Simulation summary

thortveitite-type Mn2P2O7, +1% biaxial strain in the (100) plane, other dimensions held by GGA-PBE → magnetic moment per atom 0.9 μB per atom
PtNi2 [I4/mmm], +1.6% uniaxial strain along [110] by r²SCAN → magnetic moment per atom 0.6 μB per atom
Co2MoSi3 [Pmc21] by GGA-PBE → magnetic moment per atom 0.1 μB per atom
Ni4TiSnO8 [F-43m] by mBJ (remark: not the ground state) → magnetic moment per atom 0.6 μB per atom
CrTa [Cmmm], on the lattice of GaTa by GGA-PBEsol → magnetic moment per atom 0.0 μB per atom
HfFe5Sn2Ge2 [Cm], +2% biaxial strain in the (100) plane by GGA-PBE → magnetic moment per atom 0.9 μB per atom
MnPbO3 [R3c] by GGA-PBE (remark: not the ground state) → magnetic moment per atom 0.6 μB per atom
Li4MgCr3O8 [R-3m] by PBE+U → magnetic moment per atom 0.5 μB per atom